We ran DFT-r2SCAN on Y2IrPt3Ga4 [P-4m2] and found that its resistivity times mean free path along worst axis is 18.3 ×10⁻¹⁶ Ω m².
We ran DFT-r2SCAN on Au3Sb2 [C2/c] and found that its resistivity times mean free path along worst axis is 23.5 ×10⁻¹⁶ Ω m².
We ran DFT-r2SCAN on AgCuO₂ [C2/m] and found that its resistivity times mean free path along worst axis is 302 ×10⁻¹⁶ Ω m².
We ran DFT-r2SCAN on Ca₃AuSi₃ [C2/m] and found that its resistivity times mean free path along worst axis is 142 ×10⁻¹⁶ Ω m².